1. ordered Sn₀.₈₇₅Si₀.₁₂₅ (P-43m, #215): PET-OMat-S (machine-learned potential) atomic volume 34.5 Å3/atom
2. B3 ZnO, (110)-oriented surface, 9.8 Å film: SevenNet-l3i5 (machine-learned potential) surface energy γ 0.89 J m⁻²